First-principles data

V6GaSn (space group Pm-3), spins alternating (111) planes | GGA-PBE (remark: doubtful: it includes the strain energy of another functional's geometry) | energy relative to the ferromagnetic start: 1.82 meV per V atom
SrV2C2 (space group P4mm, no. 99), no spin | GGA-PBEsol (remark: doubtful: it includes the strain energy of another functional's geometry) | energy relative to the ferromagnetic start: 0.98 meV per V atom
VNbO4 (space group Pmma, no. 51), no spin | PBE+U (remark: doubtful: it includes the strain energy of another functional's geometry) | energy relative to the ferromagnetic start: 1035 meV per V atom
VHfSSe3 (space group P3m1, no. 156), spins alternating (10-10) planes | vdW-DF-cx (remark: doubtful: it includes the strain energy of another functional's geometry) | energy relative to the ferromagnetic start: 96.73 meV per V atom
SbVS4 (space group P-6m2, no. 187), spins alternating (0001) planes | DFT-LDA (remark: doubtful: it includes the strain energy of another functional's geometry) | energy relative to the ferromagnetic start: 0.73 meV per V atom
WVO4 (space group Cmmm, no. 65), spins alternating (010) planes | GGA-PBEsol (remark: doubtful: it includes the strain energy of another functional's geometry) | energy relative to the ferromagnetic start: 19.79 meV per V atom
cubic SrVO3, no spin | RPBE (remark: doubtful: it includes the strain energy of another functional's geometry) | energy relative to the ferromagnetic start: 18.23 meV per V atom
WVSe2Te2 (space group P-6m2, no. 187), no spin | rev-vdW-DF2 | energy relative to the ferromagnetic start: 28.50 meV per V atom
alpha-VSO5 (space group P4/n, no. 85), no spin | r2SCAN+rVV10 (remark: doubtful: it includes the strain energy of another functional's geometry) | energy relative to the ferromagnetic start: 689.9 meV per V atom
tetragonal PbVO3, no spin | optB86b-vdW (remark: doubtful: it includes the strain energy of another functional's geometry) | energy relative to the ferromagnetic start: -235.6 meV per V atom
hexagonal BaVSe3, no spin | RPBE (remark: doubtful: it includes the strain energy of another functional's geometry) | energy relative to the ferromagnetic start: 165.5 meV per V atom
CrVO4-type PVO4, spins alternating (001) planes | LDA+U (remark: doubtful: it includes the strain energy of another functional's geometry) | energy relative to the ferromagnetic start: -15.67 meV per V atom
Li2VSe2 (space group P-4m2, no. 115), no spin | LAK (remark: doubtful: it includes the strain energy of another functional's geometry) | energy relative to the ferromagnetic start: 1572 meV per V atom
VSnTe4 (space group P3m1, no. 156), spins alternating (10-10) planes | DFT-LDA (remark: doubtful: it includes the strain energy of another functional's geometry) | energy relative to the ferromagnetic start: 65.40 meV per V atom
HfVO4 (space group P2_1, no. 4), no spin | HSE (remark: doubtful: it includes the strain energy of another functional's geometry) | energy relative to the ferromagnetic start: 930.9 meV per V atom
V2TaNbO8 (space group Pm, no. 6), no spin | GGA-PBE (remark: doubtful: it includes the strain energy of another functional's geometry) | energy relative to the ferromagnetic start: 369.4 meV per V atom
LiVF4 (space group I41/a), spins alternating (001) planes | revPBE (remark: doubtful: it includes the strain energy of another functional's geometry) | energy relative to the ferromagnetic start: 22.66 meV per V atom
Ta2VO6 (space group P4_2/mnm, no. 136), no spin | GGA-PBEsol (remark: doubtful) | energy relative to the ferromagnetic start: 462.7 meV per V atom
NaVPO5 (space group C2/c, no. 15), no spin | r2SCAN+rVV10 (remark: doubtful: it includes the strain energy of another functional's geometry) | energy relative to the ferromagnetic start: 490.5 meV per V atom
HfVN2 (space group P4/mmm), no spin | DFT-LDA (remark: doubtful: it includes the strain energy of another functional's geometry) | energy relative to the ferromagnetic start: -55.78 meV per V atom
InVSe4 (space group P2_1/c, no. 14), no spin | r²SCAN (remark: doubtful: it includes the strain energy of another functional's geometry) | energy relative to the ferromagnetic start: 563.3 meV per V atom
HfVS4 (space group C2/m, no. 12), no spin | SCAN (remark: doubtful: it includes the strain energy of another functional's geometry) | energy relative to the ferromagnetic start: 271.3 meV per V atom
W2V2Se3Te5 (space group P3m1, no. 156), spins alternating (0001) planes | GGA-PBE (remark: doubtful: it includes the strain energy of another functional's geometry) | energy relative to the ferromagnetic start: 0.23 meV per V atom
spinel Mg2VO4, no spin | LAK (remark: doubtful: it includes the strain energy of another functional's geometry) | energy relative to the ferromagnetic start: 499.1 meV per V atom